{"compound": "Cs4AgSb2Cl12", "space_group": "R-3m", "method": "r2SCAN+rVV10", "density of states at the Fermi energy [per eV per atom]": 0.24}
{"compound": "Fe₆Ge₆Tm", "space_group": "Immm, no. 71", "method": "r2SCAN", "density of states at the Fermi energy [per eV per atom]": 0.36}
{"compound": "NRuSr₂Zn", "space_group": "P4/mmm, no. 123", "method": "r2SCAN", "density of states at the Fermi energy [per eV per atom]": 0.45}
{"compound": "Au₄GaGe₃La₂", "space_group": "P4̄m2, no. 115", "method": "r2SCAN", "density of states at the Fermi energy [per eV per atom]": 0.37}